DFT results

compound; system; functional; remark; result
Al₂O₃(0001) (α phase, clean surface); "Si atom (in C2H6FSi; bonded to F and 2 C, and to O of the surface) of reacted SiMe3F (split into C2H6FSi (on Al and O) and CH3 (on Al)), surface coverage 0.73 nm⁻²"; HSE06 ΔSCF on r²SCAN+rVV10 geometries; "its lab check passed, but had no case like this; other products may be lower"; BE(Si 2p3/2) relative to E_vac of the surface prior to adsorption (single-line experimental calibration) 107.71 eV
bare (010) surface of NiSi (space group Pnma, b < a and b < c); "surface Si atom (bonded to H, 4 Ni and Si; 0.1 Å below the adsorbate-free surface's top heavy atom) beside intact adsorbed SiH3Cl, surface coverage 0.89 nm⁻²"; PBEsol ΔSCF on r²SCAN+rVV10 geometries; "its lab check passed, but had no case like this; the thin slab distorts; the surface is metastable, as it has a lower form; partly dissociated, with a bond stretched by over 18%; at best metastable, as a reacted form is lower"; "Si 2p3/2 binding energy (referenced to the Fermi level, calibrated to one measured line) 99.77 eV; Si 2p3/2 binding energy shift relative to the substrate peak 0.01 eV"